DFT results

Q: What does ωB97X-D3(BJ) give for gaseous TaO(NH2) (name: amidooxotantalum)?
A: The Hirshfeld charge on the Ta atom is 0.44 e, the Hirshfeld charge on the O atom is -0.39 e and the Hirshfeld charge on the amido ligand is -0.05 e.

Q: What does scalar-relativistic r²SCAN give for a free pair of neutral sulfur and technetium atoms (lowest-energy state found, separate α and β spatial orbitals)?
A: The expectation value of S² (0.25 Å apart) is 0.87, the expectation value of S² (0.3 Å apart) is 0.93, the expectation value of S² (0.35 Å apart) is 3.76, the expectation value of S² (0.4 Å apart) is 3.75, the expectation value of S² (0.45 Å apart) is 3.75 and the expectation value of S² (0.5 Å apart) is 3.75.

Q: What does HSE06-D3(BJ) on r²SCAN+rVV10 geometries give for Ne/1H-WSe₂ (one Ne atom, pristine free-standing monolayer) (remark: r2SCAN+rVV10 missed its lab check on the few such cases measured)?
A: The adsorption energy (in its physisorption well, negative if bound) is -0.032 eV and the energy relative to the free gas (in its well within the opening) is 7.78 eV.

Task: estimate the binary-encounter-Bethe (BEB) theory on Hartree-Fock orbitals with an ωB97M-V threshold result for gaseous Ru(allyl)2 (name: bis(allyl)ruthenium) (remark: not checked against measurements; Hartree-Fock's electronic state may differ from DFT's; a ground state's spin is unsure).
Answer: total electron-impact ionization cross section at 50 eV 20.5 Å², total electron-impact ionization cross section at 70 eV 21.5 Å², total electron-impact ionization cross section at 100 eV 20.9 Å², total electron-impact ionization cross section at 200 eV 16.5 Å², total electron-impact ionization cross section at 500 eV 9.71 Å² and total electron-impact ionization cross section at 1000 eV 5.89 Å²

Q: What does B3LYP-D4/C-PCM give for the first intermediate in the aqueous oxidation of the Si-Si bond of Si(OH)3-SiH2OH (a cluster model of silicon) by HO2⁻ (3 further explicit waters, etchant at 1 mol/L, multistep oxidation; at this point: with the bond whole)?
A: The Si-Si distance (bond to the leaving group) is 2.357 Å.

Q: What does PBEsol give for the band of the antisymmetric Si-C stretch of CH3 bonded to Si (mixed with the rock of CH3 bonded to Si; one mode per cell) at the reacting site after the step N-H* + SiMe3(NMe2) → N-SiMe3* + HNMe2 on AlN(10-10) slab with a single H adsorbed on every top-layer N and a single NH₂ on every top-layer Al (0.9 nm² per periodic cell) (remark: the product may have lower forms)?
A: The harmonic wavenumber is 666 cm-1.

Q: What does ωB97M-V//ωB97X-D3(BJ) give for the product complex of the gas-phase ligand exchange TaCl5 + Al(N(CH3)2)3 → Ta(N(CH3)2)Cl4 + Al(N(CH3)2)2Cl (singlet) (remark: not checked against measurements)?
A: The enthalpy at 298 K relative to the separated reactants is -233.4 kJ/mol.

Task: estimate the LDA result for wurtzite AlN alloyed with La at 16.7% of the cation sites (ε = -1% (biaxial), (0001) film, Al₄₀La₈N₄₈ SQS supercell, collective wurtzite-to-wurtzite inversion via the layered-hexagonal geometry) (remark: not checked against measurements).
Answer: switching barrier 459.2 meV per formula unit, energy of the reversed state relative to the start, with the dopants left in place 10.8 meV per formula unit and spontaneous polarization (half the charge switched along c) 127.9 μC/cm²

Q: What does HSE06 give for an As dangling bond (backed by one Al, one Ga and one In) near the interface of Al2O3 on As-terminated In0.5Ga0.5As(001) (1.0 Å into the In0.5Ga0.5As from interface 2, the lower As-terminated (001) face of In0.5Ga0.5As against Al2O3, total charge 0, reaction: As-H + H′2 → As-H′ + HH′) (remark: one path at one site in one model; an end point may not be fully relaxed; the path dips below its end; not checked against measurements)?
A: The reaction energy (final less initial state) is 0.00 eV.

Task: estimate the PBEsol result for the step running along the [1-10] direction on the (110) facet of ruthenium aluminide (RuAl) in Pm-3m ((3 3 -1) vicinal, 8.9 Å terraces, step height 1 layer, no reconstruction, 2nd-lowest-energy edge termination (PBEsol, midpoint μ), min. CN = 7 at Ru, Al deficit 0.5 atoms/period vs bulk + terraces, reported site: Al with CN = 10 (r_cut = 3.09 Å)).
Answer: outward displacement from the bulk site (normal to the vicinal surface) -0.01 Å and mean change in its bond lengths from the bulk -1.0 %

Q: What does r²SCAN+rVV10 + harmonic transition-state theory on rescaled rev-vdW-DF2 geometries and vibrations give for outward diffusion of H at the Si-terminated TaSi2(10-12) surface (1.0 H atoms/nm², from its most stable site up to 2.15 Å deep to that on the surface, no tunneling) (remark: not checked against measurements)?
A: The log10 of the rate constant in s⁻¹ (200 °C) is 12.0, the log10 of the rate constant in s⁻¹ (300 °C) is 12.2 and the log10 of the rate constant in s⁻¹ (400 °C) is 12.4.

Task: estimate the r²SCAN + transition-state theory with a kT/h prefactor result for O vacancy near the amorphous HfO₂/amorphous InGaZnO₄ interface (2.4 Å into the amorphous InGaZnO4 from interface 1, total charge +1, reaction: H in the O vacancy → the vacancy + H on a nearby anion) (remark: one path at one site in one model; the products have a lower arrangement; not checked against measurements).
Answer: log10 of the zero-point-corrected reverse rate per second (at 125 °C) 9.9 and log10 of the zero-point-corrected reverse rate per second (at 400 °C) 11.4